{"compound": "CH2 on EtCp-precovered Mo(110) (2.3 EtCp/nm²)", "system": "in-plane cell area 1.75 nm²", "method": "rev-vdW-DF2", "remark": "this method missed its lab check on clean surfaces; the clean surface's cell may differ in width", "ΔE_ads relative to the clean surface (positive = weaker adsorption) [eV]": 0.08}
{"compound": "TiBr4 adsorbate on the Al termination of Al3Ti(110) with an existing CH3CH(CH2)CH3 adlayer (3.6 CH3CH(CH2)CH3 nm⁻²)", "system": "in-plane cell area 1.4 nm²", "method": "rev-vdW-DF2", "remark": "this method missed its lab check on clean surfaces; the program warned about an electronic state; an adsorbed state may be short-lived; it binds differently on the clean surface", "ΔE_ads relative to the clean surface (positive = weaker adsorption) [eV]": 1.63}
{"compound": "HCl adsorbate on delta-Ni2Si(100) indexed with b < a < c, Ni termination, precovered with Si at 15.3 nm⁻²", "system": "in-plane cell area 1.05 nm²", "method": "r2SCAN+rVV10//rev-vdW-DF2", "remark": "the same calculation in rev-vdW-DF2 missed its lab check on clean surfaces; an adsorbed state may be short-lived; it binds differently on the clean surface", "ΔE_ads relative to the clean surface (positive = weaker adsorption) [eV]": 0.24}
{"compound": "RhCl3 on Al/Rh-terminated RhAl(110) with 7.9 preadsorbed CH3 per nm²", "system": "in-plane cell area 1.01 nm²", "method": "optB88-vdW//rev-vdW-DF2", "remark": "the same calculation in rev-vdW-DF2 missed its lab check on clean surfaces; an adsorbed state may be short-lived; it may split as it lands", "ΔE_ads relative to the clean surface (positive = weaker adsorption) [eV]": 2.83}